HSE06 run on monoclinic HfO2 [P21/c], La on Hf's site, charge +2, spin 3/2, about C1 symmetry, nucleus: O with 2 Hf at 2.05 to 2.22 Å, 1 O at 2.31 Å and 1 La at 2.35 Å, 5.96 Å from the atom with the most spin, mean of 2 alike (remark: a lower, rearranged state exists) finished: principal component of A(¹⁷O) with the smallest absolute value = 6.79 MHz, principal component of A(¹⁷O) with the second-largest magnitude = 7.09 MHz, ¹⁷O principal hyperfine coupling constant (largest in magnitude) = -74.6 MHz, core-polarization contribution to the ¹⁷O isotropic hyperfine coupling constant = 23.3 MHz
HSE06 run on alpha-quartz silicon(IV) oxide, Ge-vacancy pair (Ge_Si–Va_O), charge -1, spin 1/2, about C1 symmetry, nucleus: O with 2 Si at 1.60 to 1.64 Å, 3.71 Å from the atom with the most spin (remark: a lower, rearranged state exists) finished: principal component of A(¹⁷O) with the smallest absolute value = -54.5 MHz, principal component of A(¹⁷O) with the second-largest magnitude = -55.7 MHz, ¹⁷O principal hyperfine coupling constant (largest in magnitude) = -83.3 MHz, core-polarization contribution to the ¹⁷O isotropic hyperfine coupling constant = 6.38 MHz